Simulation summary

With HSE06, we obtain for the complex formed by a Be-for-Si substitution and a P-for-C substitution (BeSi–PC) in 4H-silicon carbide (4H polytype, charge 0, spin 1/2, on the hexagonal site of Si and the quasi-cubic site of C, about C1 symmetry, nucleus: C with 1 Be at 1.81 Å and 3 Si at 1.85 to 1.86 Å, 2.95 Å from the atom with the most spin) a smallest-magnitude principal value of the ¹³C hyperfine tensor of 5.21 MHz, a ¹³C hyperfine principal value A2 (intermediate in magnitude) of 5.74 MHz, a principal ¹³C hyperfine coupling constant of largest magnitude of 27.7 MHz and a core polarisation term of the ¹³C isotropic HFCC of -8.15 MHz. Calculations on the Be–vacancy pair (BeC–VC) in carbon in Fd-3m (charge -2, spin 1, about C3v symmetry, nucleus: C with 4 C at 1.54 to 1.56 Å, 2.47 Å from the atom with the most spin, mean of 3 alike) with HSE06 yield a smallest-magnitude principal value of the ¹³C hyperfine tensor of 10.2 MHz, a ¹³C hyperfine principal value A2 (intermediate in magnitude) of 10.3 MHz, a principal ¹³C hyperfine coupling constant of largest magnitude of 15.3 MHz and a core polarisation term of the ¹³C isotropic HFCC of -1.53 MHz.